Calculations on the recoil ejection of CuI from the surface of initially bare Cu(111), then modified (added I: 6.1 per nm²) (kick along the outward normal to the group CuI as a whole with ligands that it shared with its neighbours, which has 9 Cu-Cu and 2 I-Cu bonds to the surface and whose Cu lies 2.22 Å below the highest atom, 0.66 nm² cell at 0 K, one trajectory after a recoil of 5.973 eV) with r2SCAN molecular dynamics yield a magnetic moment enclosed by the atom-centred spheres of the CuI at a simulation time of 23.03 fs of 0.00 μB, a magnetic moment enclosed by the atom-centred spheres of the CuI at a simulation time of 46.46 fs of 0.00 μB, a magnetic moment enclosed by the atom-centred spheres of the CuI at a simulation time of 66.68 fs of 0.00 μB, a magnetic moment enclosed by the atom-centred spheres of the CuI at a simulation time of 92.21 fs of 0.00 μB, a magnetic moment enclosed by the atom-centred spheres of the CuI at a simulation time of 125.94 fs of 0.00 μB and a magnetic moment enclosed by the atom-centred spheres of the CuI at a simulation time of 153.1 fs of 0.00 μB.